formula, symmetry, theory, result
Ba-Ag-In compound Ba2Ag3In6, P-62m, DFT-r2SCAN, reflectance dip wavelength 610 nm; reflectance R(λ_dip) 56 %
C20H10Cl2N2O2, P-1, r²SCAN+rVV10 shifted to the HSE06 gap, refractive index n at 34° from [100] (λ = 589 nm) 1.60; principal index of refraction at λ = 589 nm with vibration direction 54° from c 2.63; principal index of refraction at λ = 589 nm with vibration direction 37° from c 2.77